DFT results

compound  symmetry  system  theory  remark  largest atomic spin magnetic moment [Bohr magnetons]
CoPO4  Pnma  Ni substituting for Co, 12.5% Ni  r²SCAN  not the ground state  3.029
ordered In₀.₅Al₀.₅As₀.₅Sb₀.₅  P3m1, #156  In(As)× center, 36-atom host supercell  r2SCANh  -  0.267
K2NaCrF6  Fm-3m  (110) surface, 8.8 Å film  GGA-PBEsol  -  2.488
Ba3NbFe2O9  P-3m1  -  GGA-PBEsol  -  2.900
Hf2WTiO8  Cmm2  -  HISS  -  0.725
CsKUBr₆  F-43m, #216  -  GGA-PBEsol  -  1.925
Tl₂MnSnCl₆  R-3, #148  -  r²SCAN  not the ground state  4.537
VPdAu  I4mm  (110) surface, 3.9 Å film  PBEsol+SOC  doubtful  1.070